Computed values

[DFT (r2SCAN)] tetragonal La₂PdZn₄Ga₃ in P4̄m2, #115: reflectance at 450 nm = 52 %, reflectance at 550 nm = 59 %, reflectance at 633 nm = 59 %, reflectance at 650 nm = 60 %
[DFT (r2SCAN)] rhombohedral LaPd₄CuSn₂ in R3̄m, #166: reflectance at 450 nm = 42 %, reflectance at 550 nm = 50 %, reflectance at 633 nm = 56 %, reflectance at 650 nm = 58 %
[DFT (r2SCAN)] orthorhombic Ag₂Au₅Sb in Cmmm, #65: reflectance at 450 nm = 59 %, reflectance at 550 nm = 69 %, reflectance at 633 nm = 74 %, reflectance at 650 nm = 75 %
[DFT (r2SCAN)] orthorhombic HfMoN₂ in Pnma, #62: reflectance at 450 nm = 46 %, reflectance at 550 nm = 44 %, reflectance at 633 nm = 40 %, reflectance at 650 nm = 40 %
[DFT (r2SCAN)] hexagonal Cr₄SnGeN₂ in P6̄m2, #187: reflectance at 450 nm = 48 %, reflectance at 550 nm = 51 %, reflectance at 633 nm = 54 %, reflectance at 650 nm = 54 %
[DFT (r2SCAN)] ZrFe4P12 in Im-3: reflectance at 450 nm = 46 %, reflectance at 550 nm = 46 %, reflectance at 633 nm = 46 %, reflectance at 650 nm = 46 %
[DFT (r2SCAN)] CaCuZn in Pnma: reflectance at 450 nm = 66 %, reflectance at 550 nm = 70 %, reflectance at 633 nm = 68 %, reflectance at 650 nm = 67 %
[DFT (r2SCAN)] tetragonal MgPd₁₂Ag₃ in P4/mmm, #123: reflectance at 450 nm = 60 %, reflectance at 550 nm = 63 %, reflectance at 633 nm = 65 %, reflectance at 650 nm = 66 %
[DFT (r2SCAN)] monoclinic Sr₃Pd₄Al₂ in C2/m, #12: reflectance at 450 nm = 44 %, reflectance at 550 nm = 55 %, reflectance at 633 nm = 66 %, reflectance at 650 nm = 68 %
[DFT (r2SCAN)] monoclinic Ag₂SnSb in C2/m, #12: reflectance at 450 nm = 64 %, reflectance at 550 nm = 66 %, reflectance at 633 nm = 67 %, reflectance at 650 nm = 67 %
[DFT (r2SCAN)] MnPt5Sn in P4/mmm: reflectance at 450 nm = 63 %, reflectance at 550 nm = 62 %, reflectance at 633 nm = 63 %, reflectance at 650 nm = 63 %
[DFT (r2SCAN)] tetragonal RuPdGa₂ in P4/mmm, #123: reflectance at 450 nm = 45 %, reflectance at 550 nm = 44 %, reflectance at 633 nm = 51 %, reflectance at 650 nm = 53 %